Simulation summary

formula, symmetry, system, method, broken-bond density [per nm²], longitudinal modulus along the plane normal [GPa]
orthorhombic dimolybdenum carbide, Pbcn, "mode I cleavage on (010), ζ-Fe2N-type (a < c < b), cut across an interplanar spacing of 1.54 Å, both surfaces exposing Mo and C", r²SCAN, 16.3, 504